Calculated properties

We ran r2SCAN on HSE06 geometries on interstitial Co in monoclinic HfO2 (P21/c) (charge +2, spin 1/2, about Ci symmetry, nucleus: Hf with 7 O at 2.02 to 2.27 Å, 3.29 Å from the atom with the most spin, mean of 2 alike) (remark: hardly checked against measurements for such a metal; the isotropic part lacks core polarization) and found that its isotropic hyperfine coupling constant of ¹⁷⁷Hf is 3.44 MHz and its ¹⁷⁷Hf anisotropic hyperfine parameter b (A∥ = a + 2b) is 0.25 MHz.